Simulation summary

A neutral B interstitial in TiMo2Al2 (space group P4/mbm) (30-atom cell, from the pure elements) was studied in r2SCAN+SOC, where its defect formation energy equals 0.25 eV.

A sheet of triclinic AuCoF6 (space group No. 2) (3 ML) was studied in HSE06, where its largest spin moment on one atom equals 3.175 μB.

Within HSE06, Ca2Rh2SiGeN2 (space group P21/m) is found to have an energy of formation of -0.97 eV/atom.

Within PBEsol, V_O^0 (next to 2 H) in kieserite-type H2NiSeO5 (cell size N_atoms = 36) is found to have an onset of strong absorption (10 per μm) of 3.017 eV, a reflectance at 589 nm of 13.91 %, a refractive index at 589 nm of 2.146, an extinction coefficient at 589 nm of 0.270, a refractive index at 193 nm of 1.790 and an extinction coefficient at 193 nm of 0.697.

Within r2SCAN+D3(BJ)-ATM, the (010) surface plane of orthorhombic Rb3Li2I5 (space group No. 71) (thickness t = 9.1 Å) is found to have an ionization energy of 5.46 eV.

A neutral Hf vacancy (site 1 of 3) in Hf5In3 (space group Cmmm) (32-atom cell) was studied in r2SCAN, where its density of states within about 0.4 eV of the Fermi level equals 0.744 states/eV per atom.

Rh3Pt7 (space group C2/m) was studied in PET-MAD-S 1.6 (machine-learned potential) (remark: without LO-TO splitting), where its top optical phonon equals 203 cm-1.

The (010) surface of Ta3Mo (space group P21/m) (9.2 Å film) was studied in LDA, where its density of states within about 0.2 eV of the Fermi level equals 0.938 states/eV per atom.

Within PBEsol, tetragonal SrPdRuGe2 (space group No. 119) is found to have a density of states within about 0.4 eV of the Fermi level of 0.413 states/eV per atom.

Au_Rh in orthorhombic NbRhAs2 (space group No. 62) (site fraction 1/8) was studied in r2SCAN+rVV10, where its substitution energy equals 1.31 eV.

monoclinic IrNiCuAg4 (space group No. 8) was studied in r2SCAN+rVV10, where its density of states within about 0.4 eV of the Fermi level equals 0.728 states/eV per atom.

Within PBEsol+DMFT, a neutral Pd vacancy in FePt6Pd (space group P4/mmm) (32-atom cell) is found to have a largest lasting moment of a d shell in the paramagnet of 2.962 μB and a largest instantaneous moment of a d shell of 3.090 μB.

monoclinic BaAgInP2 (space group No. 12) was studied in r2SCAN+D4, where its mean electron mass equals 0.16 m_e.

Within MGGAC, the (100) surface of YPd2Au8 (space group C2/m) (7.2 Å film) (remark: doubtful) is found to have a density of states within about 0.2 eV of the Fermi level of 0.387 states/eV per atom.

Within r2SCAN, V_Sr^0 in tetragonal Sr2Au4GaAl3 (space group No. 115) (30-atom cell, chemical potentials of the pure elements) is found to have a defect formation energy of 3.45 eV.

Within N12-SX, the (010) surface plane of monoclinic K2CaSn2S4 (space group No. 12) (thickness t = 8.1 Å) is found to have an ionization energy of 4.68 eV.

Within rev-vdW-DF2, rhombohedral SbP3 (space group No. 160) is found to have a volume of 21.9 Å³/atom.

The (110) surface plane of tetragonal Ta8Sn (space group No. 139) (thickness t = 6.9 Å) was studied in HSE06, where its work function equals 4.89 eV.

The (110) surface of IrCo2Ni2Al5 (space group P4mm) (6.1 Å film) was studied in PBEsol, where its surface energy equals 2.06 J/m2.

The (110) surface plane of monoclinic Hf2Zr2VN5 (space group No. 12) (thickness t = 11.9 Å) was studied in PBEsol, where its net moment equals 0.06 μB/atom.

The (010) surface plane of triclinic Mg6InBi5 (space group No. 2) (thickness t = 6.5 Å) was studied in HSE06, where its density of states within about 0.2 eV of the Fermi level equals 0.228 states/eV per atom.

The (101) surface plane of tetragonal NiCu4Al5 (space group No. 123) (thickness t = 8.7 Å) was studied in HSE06 (remark: doubtful), where its density of states within about 0.2 eV of the Fermi level equals 0.220 states/eV per atom.

The (100) surface plane of tetragonal Ag2CuSnSe4 (space group No. 121) (thickness t = 11.4 Å) was studied in BEEF-vdW, where its calculated band gap equals 0.00 eV.

hexagonal Ga3P2As (space group No. 186) was studied in HSE06, where its calculated widest gap near the Fermi level equals 1.788 eV and its calculated gap between filled and empty levels equals 1.788 eV.